First-principles data

Calculations on the gas-phase addition MoO2Cl2 + SiCl(CH3)3 → MoO(Si(CH3)3(O))Cl3 with PW6B95-D3(BJ)//ωB97X-D3(BJ) (remark: not checked against measurements) yield an enthalpy of the singlet transition state relative to the separated reactants at 298 K of 78.2 kJ/mol.

With PBEsol, we obtain for the band of the C-C stretch of CH bonded to two C and Ru (mixed with the bend of CH bonded to two C and Ru; 3 modes per cell) at the reacting site after the step O-H* + Ru(EtCp)(dmpd) → O-Ru(EtCp)* + Hdmpd (dmpd = 2,4-dimethylpentadienyl) on (1̄11) facet of monoclinic HfO₂ hydroxylated to 2.3 terminal and 2.3 bridging OH sites per nm² (lateral cell size 1.3 nm²) (remark: not checked against measurements; the product may have lower forms) an IR band intensity per simulation cell (electric field along the surface normal) of 0.8 km/mol.